Within DFT-r2SCAN, TiSBr [P21/m] is found to have a formation energy of -1.54 eV per atom.

When CaGeO3 (perovskite, Pnma) is measured, the density is 5.17 g/cm³. CaGeO3 [R-3] was studied in DFT-HSE06, where its calculated minimum direct band gap equals 6.20 eV, its ρ equals 4.62 g/cm^3 and its E_compound − E_competing phases equals 95 meV per atom.

ZrICl2 [Amm2] was studied in r2SCAN+rVV10, where its formation energy equals -1.76 eV per atom.

Within r2SCAN+U, quadruple perovskite YCu3Fe4O12 [Im-3] is found to have a maximum local magnetic moment of 3.90 μB, a μ0M of 0.00 T and a FM stabilisation energy against the most favourable competing order of -200 meV per magnetic atom.